First-principles data

Within the study of doping limits (r2SCAN+rVV10, against HSE06's band edges), orthorhombic KSn$_3$As$_3$ (space group Pnma) is found to have an n-type doping limit (E$_{CBM}$ − E$_F$) of -0.14 eV and a VBM-referenced Fermi energy at the hole-doping limit of -0.53 eV. orthorhombic CsS4SiTm (space group P212121, orthorhombic) was studied in the study of doping limits (r2SCAN, against HSE06's band edges), where its n-type doping limit (E$_{CBM}$ − E$_F$) equals 0.87 eV and its VBM-referenced Fermi energy at the hole-doping limit equals 0.05 eV. Within the study of doping limits (r2SCAN, against HSE06's band edges), orthorhombic Be$_2$PN$_3$ (space group Cmc2$_1$) is found to have an n-type doping limit (E$_{CBM}$ − E$_F$) of 1.63 eV and a VBM-referenced Fermi energy at the hole-doping limit of 0.98 eV. Within the study of doping limits (r2SCAN+rVV10, against HSE06's band edges), Tb3Si2S8I (space group C2/c) is found to have an n-type doping limit (E$_{CBM}$ − E$_F$) of 0.91 eV. Within the study of doping limits (r2SCAN, against HSE06's band edges), zircon-type scandium orthophosphate (space group I4$_1$/amd) is found to have an n-type doping limit (E$_{CBM}$ − E$_F$) of 1.04 eV, a VBM-referenced Fermi energy at the hole-doping limit of 0.82 eV and a lower of the two doping limits, each measured into the gap from its band edge of 0.82 eV. Within the study of doping limits (r2SCAN, against HSE06's band edges), orthorhombic Bi$_2$GeO$_5$ (space group Cmc2$_1$) is found to have an n-type doping limit (E$_{CBM}$ − E$_F$) of 0.66 eV. orthorhombic ZnGeN2 (space group Pna21) was studied in the study of doping limits (r2SCAN, against HSE06's band edges), where its n-type doping limit (E$_{CBM}$ − E$_F$) equals -0.02 eV, its VBM-referenced Fermi energy at the hole-doping limit equals 1.23 eV and its larger of the doping-limit offsets E$_C$ − E$_{lim}$(n) and E$_{lim}$(p) − E$_V$ equals 1.23 eV. Within the study of doping limits (r2SCAN+rVV10, against HSE06's band edges), Cd4TeSeS2 (space group I-42m) is found to have an n-type doping limit (E$_{CBM}$ − E$_F$) of -0.75 eV, a VBM-referenced Fermi energy at the hole-doping limit of -0.05 eV and a lower of the two doping limits, each measured into the gap from its band edge of -0.75 eV.